Calculated properties

## a-SiO₂, reaction Si-O + HCl → Si-Cl + H-O of one molecule with one Si-O bond, at one 1.62 Å bond picked as typical, with the attacked Si bonded to 4 O, and the leaving O to 2 Si at an angle of 140° to the bond
r2SCAN+rVV10 results
remark: a learned potential made the glass; the attacked bond doesn't fully break
zero-point energy (ZPE) contribution to the transition state energy, referenced to the isolated molecule and the empty glass: 0.12 eV
zero-point contribution to the energy of reaction (referenced to the isolated molecule and pristine glass): 0.14 eV